{"formula": "Cs3Mn2AuO4", "sg": "Pmna", "xc": "r2SCAN meta-GGA", "E_f [eV atom⁻¹]": -1.5}